First-principles data

Within r2SCAN meta-GGA, a nanosheet of monoclinic TaWMoSe6 [#8] (1-layer-thick film) is found to have a work function Φ of 5.42 eV.
a (0001)-oriented rhombohedral PtNi2Cu3 surface [#166] (12.5 Å thin film) was studied in DFT (PBEsol), where its work function Φ equals 5.18 eV.
a (010)-oriented orthorhombic VNiGe surface [#62] (7.2 Å thin film) was studied in HSEsol (remark: doubtful), where its work function Φ equals 4.66 eV.
A thin film exposing the (101) face of NbIr (t ≈ 9 Å, outermost Nb atoms replaced with Mn) was studied in HISS, where its work function Φ equals 4.31 eV.
a (001)-oriented orthorhombic AuAg surface [#51] (10.0 Å thin film) was studied in r2SCAN meta-GGA (remark: doubtful), where its work function Φ equals 4.86 eV.
Within HSE06 hybrid DFT, a (100)-oriented tetragonal RuIr2Co surface [#139] (3.7 Å thin film) (remark: doubtful) is found to have a work function Φ of 5.10 eV.
a (110)-oriented orthorhombic YSc2Cu surface [#63] (4.2 Å thin film) was studied in mBEEF, where its work function Φ equals 3.08 eV.
Within optB88-vdW, a (11-20)-oriented rhombohedral Ti4CuAl3 surface [#160] (7.1 Å thin film) is found to have a work function Φ of 3.31 eV.
a (11-20)-oriented rhombohedral KIrS2 surface [#166] (5.6 Å thin film) was studied in HSEsol, where its work function Φ equals 3.85 eV.
Within v2-sregTM, a (110)-oriented tetragonal Sr2AgGa surface [#123] (5.4 Å thin film) is found to have a work function Φ of 2.64 eV.
Within r2SCAN meta-GGA, a (110)-oriented tetragonal Ti2Pd2GaSb surface [#122] (8.5 Å thin film) is found to have a work function Φ of 4.15 eV.
Within r2SCAN meta-GGA, a (11-20)-oriented rhombohedral RbPdF6 surface [#166] (7.7 Å thin film) is found to have a work function Φ of 9.13 eV.
a (110)-oriented cubic RuRhAl2 surface [#225] (6.3 Å thin film) was studied in DFT-LDA, where its work function Φ equals 4.99 eV.
a (110)-oriented cubic MgNbOsGa surface [#216] (6.6 Å thin film) was studied in HISS+SOC (remark: doubtful), where its work function Φ equals 4.30 eV.
Within DFT (PBEsol), a (110)-oriented cubic GdCu surface [#221] (12.2 Å thin film) is found to have a work function Φ of 3.14 eV.
A thin film exposing the (010) face of AlCu (around 8 Å in thickness, indices relative to the ordered structure's axes) was studied in optB86b-vdW, where its work function Φ equals 4.73 eV.
Within DFT (PBEsol), the (110) surface of SrMgLaIn [F-43m] (11.2 Å film) is found to have a work function Φ of 3.18 eV.
a (111)-oriented cubic Rh3Sn surface [#221] (9.0 Å thin film) was studied in rev-vdW-DF2, where its work function Φ equals 4.94 eV.
a (110)-oriented cubic Pd2AuZn surface [#225] (11.0 Å thin film) was studied in vdW-DF3-opt1, where its work function Φ equals 5.17 eV.
A Sn-for-Bi substitution in a sheet of SiBiTe3 (1/6 substitution) was studied in r²SCAN+rVV10 (remark: doubtful), where its work function Φ equals 5.01 eV.
Within HSE06 hybrid DFT, a (010)-oriented orthorhombic TeSe surface [#19] (13.1 Å thin film) (remark: doubtful: this k-mesh is coarse for a metal) is found to have a work function Φ of 5.14 eV.
Within DFT-LDA, a (010)-oriented orthorhombic CaAuInGa surface [#36] (15.8 Å thin film) is found to have a work function Φ of 2.94 eV.
Within r2SCAN meta-GGA, the (100) surface of Pt8Al [I4/mmm] (8.3 Å film) is found to have a work function Φ of 5.22 eV.
a (110)-oriented tetragonal MgTiTa surface [#129] (6.9 Å thin film) was studied in r2SCAN meta-GGA, where its work function Φ equals 4.12 eV.
Within HSEsol, a (001)-oriented orthorhombic WRh3 surface [#59] (14.2 Å thin film) is found to have a work function Φ of 5.11 eV.
Within r2SCAN meta-GGA, a P-for-Se substitution (site 3 of 3) in a sheet of Pt3TeS2Se3 (1/9 substitution) (remark: doubtful) is found to have a work function Φ of 5.14 eV.
Within DFT (PBEsol), a (100)-oriented tetragonal HfAgZn surface [#129] (7.8 Å thin film) is found to have a work function Φ of 3.93 eV.
a (11-20)-oriented hexagonal V4GaGeC2 surface [#187] (7.3 Å thin film) was studied in r2SCAN meta-GGA, where its work function Φ equals 3.99 eV.
a (10-10)-oriented trigonal Ag5Cu4 surface [#157] (4.1 Å thin film) was studied in r²SCAN+D3(BJ), where its work function Φ equals 4.28 eV.
Within DFT (PBEsol), the (100) surface of Co3Ni [I4/mmm] (3.5 Å film) is found to have a work function Φ of 4.86 eV.
The (110) surface of Sr4Ca3 [I4/mmm] (9.7 Å film) was studied in optB88-vdW (remark: doubtful), where its work function Φ equals 2.56 eV.
A Br-for-Se substitution in a sheet of NbWS3Se (1/6 substitution) was studied in r2SCAN meta-GGA (remark: doubtful), where its work function Φ equals 5.94 eV.